First-principles data

oxygen interstitial close to the amorphous La$_{2}$O$_{3}$/amorphous SiO$_{2}$ interface, amorphous La$_{2}$O$_{3}$ layer, 1.8 Å away from interface 1, bonded to 4 lanthanum atom(s) when the charge is +2 and 4 when it is -2 | r²SCAN (remark: one site in one model; a metastable level in HSE06; the defect moves or rebonds away from this site; not converged with the cell's size; its depth differs with its charge; the same calculation in HSE06 missed its lab check) | E(+2/+1) − E$_{V}$, with E$_{V}$ of amorphous La$_{2}$O$_{3}$ 0.98 eV